DFT results

| Compound | Symmetry | Theory | Result |
|---|---|---|---|
| tetragonal LaBiOS2 | - | r²SCAN+rVV10 | abs(CQ) for Bi 622 MHz; highest pure quadrupole resonance frequency of bismuth 104 MHz; O-site Vzz 0.96 ×10²¹ V/m²; O quadrupolar asymmetry parameter ηQ 0.00; abs(CQ) for O 0.593 MHz; highest pure quadrupole resonance frequency of oxygen 0.178 MHz |
| MgAlSi | Pnma | DFT-r2SCAN | abs(CQ) for Al 1.27 MHz; highest pure quadrupole resonance frequency of aluminum 0.372 MHz; Si-site Vzz 1.19 ×10²¹ V/m²; Si quadrupolar asymmetry parameter ηQ 0.70 |